First-principles data

tetragonal AcZn2PN4 (space group No. 121), neutral vacant phosphorus site (Va_P), 32-atom cell, from the pure elements
functional: r2SCAN+D4
defect formation energy: 12.10 eV

TaNb7AsP7 (space group P2), neutral Nb vacancy (site 3 of 5), 32-atom cell, from the pure elements
functional: PBEsol
defect formation energy: 4.56 eV

trigonal HfMn8Al3 (space group No. 156), neutral hafnium antisite on the aluminum site (Hf_Al) (next to 3 Al, 1 Hf and 12 Mn), 36-atom cell, from the pure elements
functional: PET-OMat-S (machine-learned potential)
defect formation energy: -0.49 eV

tetragonal Ge4Si3 (space group No. 119), neutral interstitial hydrogen atom (H_i), 28-atom cell, Si-rich
functional: PET-OMAD-S (machine-learned potential)
defect formation energy: 1.30 eV

Rb2AgAsS4 (space group P-1), neutral Rb vacancy (8-fold site), 32-atom cell, from the pure elements
functional: HSE06
remark: doubtful: it includes the strain energy of another functional's geometry
defect formation energy: 3.92 eV

orthorhombic TaNb2W4Mo (space group No. 47), neutral vacant molybdenum site (Va_Mo), 32-atom cell, from the pure elements
functional: HSE06
remark: doubtful: it includes the strain energy of another functional's geometry
defect formation energy: 4.16 eV

Ti2WSi2 (space group P4/mbm), neutral Ti vacancy, 30-atom cell, from the pure elements
functional: r2SCAN
defect formation energy: 3.74 eV

monoclinic Sn3GeSi2 (space group No. 8), neutral vacant tin site (Va_Sn) (site 3 of 6), 36-atom cell, from the pure elements
functional: HSE06
remark: doubtful: it includes the strain energy of another functional's geometry
defect formation energy: 2.69 eV

SrPtNiGa2 (space group P4/nmm), neutral Ni vacancy, 30-atom cell, from the pure elements
functional: MACE-MPA-0 (machine-learned potential)
defect formation energy: 0.55 eV

tetragonal Ti4MnSe8 (space group No. 119), neutral titanium self-interstitial (Ti_i), 26-atom cell, from the pure elements
functional: r2SCAN
remark: doubtful
defect formation energy: -1.20 eV

Ga5AlAs6 (space group P31m), neutral Ga-on-As antisite (site 2 of 3), 36-atom cell, from the pure elements
functional: LDA
remark: doubtful: it includes the strain energy of another functional's geometry
defect formation energy: 2.10 eV

trigonal Hf3TaAl2C2 (space group No. 156), neutral vacant hafnium site (Va_Hf) (site 1 of 3), 32-atom cell, from the pure elements
functional: optB88-vdW
remark: doubtful: it includes the strain energy of another functional's geometry
defect formation energy: 4.55 eV

trigonal TiMo3C2N2 (space group No. 156), neutral vacant molybdenum site (Va_Mo) (site 3 of 3), 32-atom cell, from the pure elements
functional: PET-OMat-S (machine-learned potential)
defect formation energy: 3.24 eV

W7Mo5 (space group Cmmm), neutral W-on-Mo antisite (site 2 of 3), 24-atom cell, Mo-rich
functional: PET-OMat-S (machine-learned potential)
defect formation energy: 0.01 eV

tetragonal CaTi2Ir3 (space group No. 123), neutral vacant calcium site (Va_Ca), 54-atom cell, from the pure elements
functional: r2SCAN
remark: doubtful
defect formation energy: 2.10 eV

rhombohedral Sr3RuO6 (space group No. 148), neutral vacant strontium site (Va_Sr), 40-atom cell, from the pure elements
functional: N12
remark: doubtful: it includes the strain energy of another functional's geometry
defect formation energy: 6.34 eV

NiMn2O4 (space group Imma), neutral O vacancy (next to 2 Mn and 2 Ni), 28-atom cell, from the pure elements
functional: HSE06
remark: doubtful: it includes the strain energy of another functional's geometry
defect formation energy: 3.17 eV

In7PAsSb5 (space group P1), neutral In vacancy (site 2 of 7), 28-atom cell, from the pure elements
functional: AM05
remark: doubtful: it includes the strain energy of another functional's geometry
defect formation energy: 2.37 eV

tetragonal In4SbSe3 (space group No. 139), neutral vacant indium site (Va_In) (next to 2 Sb and 4 Se), 32-atom cell, from the pure elements
functional: PBEsol
defect formation energy: 0.68 eV

orthorhombic CdHg2Te3 (space group No. 25), neutral mercury self-interstitial (Hg_i), 24-atom cell, from the pure elements
functional: r2SCAN-L
remark: doubtful: it includes the strain energy of another functional's geometry
defect formation energy: 1.46 eV

Ba3RuCu2O9 (space group P-3m1), neutral H interstitial, 30-atom cell, from the pure elements
functional: BEEF-vdW
remark: doubtful: it includes the strain energy of another functional's geometry
defect formation energy: -0.64 eV

Ca2PtPd3Al4 (space group P-4m2), neutral Al vacancy (site 3 of 3), 30-atom cell, from the pure elements
functional: PBEsol
defect formation energy: 1.75 eV

LiScPdSn (space group F-43m), neutral Sc vacancy, 32-atom cell, from the pure elements
functional: TM
remark: doubtful: it includes the strain energy of another functional's geometry
defect formation energy: 1.77 eV

tetragonal TaVPt6 (space group No. 123), neutral tantalum antisite on the platinum site (Ta_Pt) (next to 8 Pt and 4 V), 32-atom cell, from the pure elements
functional: r2SCAN
remark: doubtful
defect formation energy: 0.33 eV

orthorhombic Pt2NiCu5 (space group No. 55), neutral copper antisite on the platinum site (Cu_Pt), 32-atom cell, from the pure elements
functional: PBEsol
defect formation energy: 0.43 eV

InAl5N4As2 (space group R3), neutral As vacancy (next to 4 Al), 48-atom cell, from the pure elements
functional: rev-vdW-DF2
remark: doubtful: it includes the strain energy of another functional's geometry
defect formation energy: 2.41 eV

cubic monocalcium gallate (space group No. 227), neutral vacant gallium site (Va_Ga), 28-atom cell, from the pure elements
functional: r2SCAN+D3(BJ)
defect formation energy: 9.52 eV

Zr4Ru7Ge6 (space group Im-3m), neutral Ru vacancy (12-fold site), 34-atom cell, from the pure elements
functional: r2SCAN+D3(BJ)-ATM
remark: doubtful: it includes the strain energy of another functional's geometry
defect formation energy: 1.84 eV

monoclinic ZrFe5Ga7 (space group No. 8), neutral vacant iron site (Va_Fe) (next to 3 Fe and 7 Ga), 26-atom cell, from the pure elements
functional: PBEsol
defect formation energy: 1.26 eV

orthorhombic La2Rh2Au (space group No. 65), neutral vacant gold site (Va_Au), 25-atom cell, from the pure elements
functional: r2SCAN
defect formation energy: 1.89 eV

orthorhombic ordered Sn0.0625Si0.4375Ge0.5 (space group No. 38), neutral tin antisite on the silicon site (Sn_Si) (site 3 of 4), 48-atom cell, from the pure elements
functional: HSE06
remark: doubtful: it includes the strain energy of another functional's geometry
defect formation energy: 0.16 eV

triclinic BaAu11Zn (space group No. 2), neutral vacant gold site (Va_Au) (next to 10 Au), 26-atom cell, from the pure elements
functional: SOGGA
remark: doubtful: it includes the strain energy of another functional's geometry
defect formation energy: 1.14 eV